First-principles data

- AlFe14Si (#123): r2SCAN meta-GGA ΔEf -0.05 eV per atom
- beta-hafnium nitride bromide (#166): optB86b-vdW ΔEf -1.79 eV per atom
- Pt6FeTa (#123): r2SCAN meta-GGA ΔEf -0.49 eV per atom
- Sn15TaTe16 (R3m): r²SCANh ΔEf -0.19 eV per atom
- AgAlTeSe (Cc): r²SCAN+rVV10 ΔEf -0.54 eV per atom
- HfGeTe3 (#62): HSE06 hybrid DFT ΔEf -0.62 eV per atom
- MoGa20Sc11O48 (#1): r2SCAN meta-GGA ΔEf -2.62 eV per atom
- Cr7Ba24TeO48 (#8): r2SCAN meta-GGA ΔEf -2.58 eV per atom
- Ga20AuAg3S32 (#121): HSE06 hybrid DFT ΔEf -0.73 eV per atom
- BeTi (#221): r2SCAN meta-GGA ΔEf -0.16 eV per atom
- Rh2CrSn (I4/mmm): r2SCAN meta-GGA ΔEf -0.41 eV per atom
- CdHgO2 (#12): r²SCAN+rVV10 ΔEf -0.89 eV per atom